{"formula": "baddeleyite-type HfO2", "case": "barium–tin complex (BaHf–SnHf), charge -1, spin 1/2, about C1 symmetry, nucleus: Hf with 7 O at 2.02 to 2.32 Å, 2.11 Å from the atom with the most spin", "xc": "HSE06", "net spin within the atom's Voronoi cell [electrons]": -0.001, "d contribution to the site's PAW-sphere spin magnetisation [electrons]": -0.001}
{"formula": "β-SiC", "case": "phosphorus–hydrogen complex (P_{Si}–H_{i}), 3C polytype, charge +1, spin 1/2, about C3v symmetry, nucleus: Si with 4 C at 1.86 to 1.92 Å, 2.66 Å from the atom with the most spin, mean of 3 alike", "xc": "PBEsol on HSE06 geometries", "remark": "this charge is never the stable one", "net spin within the atom's Voronoi cell [electrons]": 0.031}